| Crystal | Symmetry | Functional | net spin moment [μ_B/atom] |
|---|---|---|---|
| trigonal Cl₆InMgNp | P3̄1c | r2SCAN+U | 0.4 |
| monoclinic Cl₆K₂NaPu | P2₁/c | r2SCAN+U | 0.5 |
| cubic CoCr₂Mn | F4̄3m | r2SCAN meta-GGA | 1.0 |
| orthorhombic AuBaPuTe₃ | Cmcm | r2SCAN+rVV10 | 0.8 |
| orthorhombic Mn₃Pd₂Pt₃ | Cmmm | r2SCAN meta-GGA | 0.5 |
| orthorhombic NiPtV | Pmmm | r2SCAN meta-GGA | 0.1 |
| orthorhombic CuF₇IrNa₂ | Imma | r2SCAN meta-GGA | 0.0 |
| monoclinic AsSe₅Ti₄ | C2/m | r2SCAN meta-GGA | 0.0 |
| trigonal BaF₆HgNi | P3̄1c | r2SCAN+U | 0.2 |
| monoclinic MnPd₂Pt₈ | C2/m | r2SCAN meta-GGA | 0.0 |
| orthorhombic AlFeZr | Imma | r2SCAN meta-GGA | 0.5 |
| trigonal Ba₃CeFe₂O₈ | P3̄m1 | r2SCAN+U | 0.0 |